Simulation summary

When atomic H adsorbed on Si0.5Ge0.5(100)-(2×1), with one Cl on each dimer atom (θ = 0.82 nm⁻²) is calculated with r2SCAN+rVV10 (remark: one random arrangement of the alloy; a bond of the surface opens), the d<sub>min</sub>(H_ads-Si_surf) is 1.49 Å.